{"formula": "orthorhombic NbAuLi", "sg": "#67", "case": "at 12 GPa", "xc": "PET-OMat-S (machine-learned potential)", "lowest optical phonon frequency at Γ (imaginary shown as negative) [1/cm]": 43.70}